First-principles data

Crystal  Space group  Case  Theory  ⟨ε⊥⟩ [%]
trigonal ZnCd3Se2Te2  P3m1, No. 156  -4.5% uniaxial strain along [0001]  DFT-PBE  1.512